First-principles data

HSE06 ΔSCF on r2SCAN+rVV10 geometries gives a surface Hf atom (bonded to 7 O; 1.8 Å below the adsorbate-free surface's top heavy atom) beside intact adsorbed TaCl5 on surface-hydroxylated m-HfO₂(-111) (2.3 OH_t and 2.3 OH_br per nm²) (0.76 nm⁻² coverage) (remark: its lab check passed, but had no case like this; its calibration, in a metal, may not carry over; a bond of the surface opens; less sure for a transition metal in a compound) a Hf 4f7/2 core-level binding energy (CLBE, from the surface's pre-adsorption vacuum level, aligned to one measured peak) of 21.50 eV.